First-principles data

amorphous InGaZnO$_4$ quenched at 270 K/ps, O atom (neighbours Ga at 1.91 Å (which has 5 O), Ga at 1.91 Å (5 O), In at 2.20 Å (5 O); 3.59 Å from the defect) at an O vacancy holding one H (charge -1; as H on metal; the missing O was bonded to 2 In and 1 Ga; nearest metals Zn at 1.5 Å, In at 1.9 Å, Zn at 2.1 Å, Zn at 2.6 Å and Ga at 3.0 Å) by HSE06 on r2SCAN geometries (remark: such values missed their lab check; a learned potential made the glass; metals trap two of the electrons, and in HSE06 such forms are almost never as stable as charge +1; includes a lasting rearrangement of the glass) => quadrupole coupling C_Q of ¹⁷O 3.36 MHz, field-gradient asymmetry η 0.70